* NiCa<sub>2</sub>LiN<sub>2</sub> (Pmmm, #47): r2SCAN+rVV10 plasma frequency anisotropy ω<sub>p</sub>,max/ω<sub>p</sub>,mid 6.5
* Pd<sub>2</sub>Cs<sub>3</sub>Ge<sub>2</sub>Br (Cmcm, #63): r2SCAN+rVV10 plasma frequency anisotropy ω<sub>p</sub>,max/ω<sub>p</sub>,mid 6.8
* Y6C3I7 (Cm): r2SCAN+rVV10 plasma frequency anisotropy ω<sub>p</sub>,max/ω<sub>p</sub>,mid 5.3
* AuZrTe5 (Cmcm): r2SCAN+rVV10 plasma frequency anisotropy ω<sub>p</sub>,max/ω<sub>p</sub>,mid 1.9
* Th<sub>2</sub>CuTe<sub>6</sub> (Pm, #6): r2SCAN+rVV10 plasma frequency anisotropy ω<sub>p</sub>,max/ω<sub>p</sub>,mid 21.0
* KP2 (Cmcm): r2SCAN+rVV10 plasma frequency anisotropy ω<sub>p</sub>,max/ω<sub>p</sub>,mid 3.6
* ZrAgTe<sub>5</sub> (Cmcm, #63): r2SCAN+rVV10 plasma frequency anisotropy ω<sub>p</sub>,max/ω<sub>p</sub>,mid 1.8